Calculated properties

KMg3SbTe2 (P63mc) by r²SCAN -> ρ 3.50 g cm⁻³, cohesive energy Ec 2.79 eV atom⁻¹
Ti2MoB4C (No. 166) by r²SCAN -> ρ 5.74 g cm⁻³, energy relative to competing phases 48 meV per atom, cohesive energy Ec 6.75 eV atom⁻¹, electronic density of states at the Fermi level N(EF) 0.23 per eV per atom